Calculated properties

Calculations on CH3CH(CH2)CH3 group transfer from adsorbed Al(CH3CH(CH2)CH3)F2 to the Al-terminated RuAl(100) surface leaving adsorbed AlF2 with RPBE//rev-vdW-DF2 yield an activation barrier from the adsorbed reactant of 1.32 eV and an energy of the transition state relative to the gas-phase reactant of -0.28 eV.
With rev-vdW-DF2, we obtain for the reaction SiClOC(CH3)(CHC(CH3)(O))* → acac* + SiCl* on Ni/Si-terminated NiSi(010) (axes b < a < c) (acac: acetylacetonate) (remark: this method missed its lab check) an activation barrier from the adsorbed reactant of 0.41 eV.
Calculations on the decomposition of surface-bound CH2CHCHCH2O to surface-bound CH2CHCHCH2 and oxygen adatom on Ru(10-11) with optB88-vdW//rev-vdW-DF2 (remark: the same calculation in rev-vdW-DF2 missed its lab check) yield an activation barrier from the adsorbed reactant of 0.74 eV.
With rev-vdW-DF2, we obtain for the reaction CCHCHCC* → CHCC* + CHC* on Mo(111) (remark: this method missed its lab check; a much lower path may exist) an activation barrier from the adsorbed reactant of 1.19 eV.
With r2SCAN+rVV10//rev-vdW-DF2, we obtain for the reaction CH3CH(CH3)CH3* → CH3C(CH3)CH3* + H* on Ru/Si-terminated CsCl-type RuSi(110) (remark: the same calculation in rev-vdW-DF2 missed its lab check) an activation barrier from the adsorbed reactant of 1.33 eV and an energy of the transition state relative to the gas-phase reactant of 0.76 eV.
Calculations on the elementary step MoO2Cl* + * → MoO2* + Cl* on Mo3Si(110) with Si termination with rev-vdW-DF2 (remark: this method missed its lab check) yield an activation barrier from the adsorbed reactant of 0.36 eV.
With optB88-vdW//rev-vdW-DF2, we obtain for the reaction cyclo[C(CHCH3)CHCHCHCH]* → cyclo[C(CCH3)CHCHCHCH]* + H* on Al/Ni-terminated NiAl(110) (remark: the same calculation in rev-vdW-DF2 missed its lab check) an activation barrier from the adsorbed reactant of 1.09 eV and an energy of the transition state relative to the gas-phase reactant of -0.16 eV.
With RPBE//rev-vdW-DF2, we obtain for the reaction AlH3F* → AlH3* + F* on Al-terminated Al3Ta(110) (remark: only an estimate, as no saddle converged) an activation barrier from the adsorbed reactant of 0.18 eV.